Calculated properties

## tetragonal CuSiP₂ [I4̄2d], ε_[100] = -3.6%, uniaxial
SG4 results
volume: 17.3 Å³/atom